Simulation summary

| formula | symmetry | functional | result |
|---|---|---|---|
| Lu<sub>2</sub>BaTe<sub>4</sub> | Pnma | HSE06 hybrid DFT | calculated energy gap 1.33 eV |
| C11H9ClN4O4 | P-1 | r2SCAN+rVV10 | formation enthalpy -0.22 eV atom⁻¹ |
| C<sub>4</sub>H<sub>6</sub>N<sub>4</sub>O<sub>2</sub> | Cmcm | r2SCAN+rVV10 | splitting of the top two valence bands 0.07 eV |
| Sn<sub>3</sub>ZnNi<sub>4</sub>Y<sub>2</sub> | P-4m2 | r2SCAN meta-GGA | color coordinate L* 73; CIELAB a* 10; b* value 8; C* value in CIELAB color space 13 |
| CoZr<sub>2</sub>Si<sub>2</sub> | C2/m | r2SCAN meta-GGA | net magnetic moment μ 0.00 Bohr magnetons per atom |
| La<sub>2</sub>GeSi<sub>2</sub> | Cmcm | r2SCAN meta-GGA | n(Ge 4p) per atom summed over filled states 2.8; centroid of the occupied Ge 4p PDOS (E<sub>F</sub> = 0) -2.77 eV; n(Si 3p) per atom summed over filled states 2.7; centroid of the occupied Si 3p PDOS (E<sub>F</sub> = 0) -3.60 eV |
| BiAu<sub>4</sub>Ba | F-43m | r2SCAN meta-GGA | mean Bader atomic volume of barium 23.0 Å^3; mean Bader atomic volume of gold 21.8 Å^3; mean Bader atomic volume of bismuth 28.2 Å^3 |
| GaPd<sub>3</sub>Ba<sub>3</sub> | C2/m | r2SCAN meta-GGA | n(Ga 4p) per atom summed over filled states 2.5; centroid of the occupied Ga 4p PDOS (E<sub>F</sub> = 0) -2.30 eV |
| Pd2VSe3 | P21/m | r2SCAN+rVV10 | formation enthalpy -0.45 eV atom⁻¹ |
| GaRh<sub>5</sub>Ta<sub>4</sub> | Pmmm | r2SCAN meta-GGA | closest Rh–Ga contact distance 2.72 angstrom; closest Ta–Rh contact distance 2.75 angstrom |
| InNa<sub>2</sub>K<sub>3</sub>Br<sub>6</sub> | C2/m | r2SCAN+rVV10 | electron effective mass m* 0.90 m_0 |
| Al<sub>4</sub>Mn<sub>2</sub>Sc | I4/mmm | r2SCAN meta-GGA | Bader partial charge averaged over Sc sites 1.41 e; Bader partial charge averaged over Mn sites -0.39 e; Bader partial charge averaged over Al sites -0.16 e |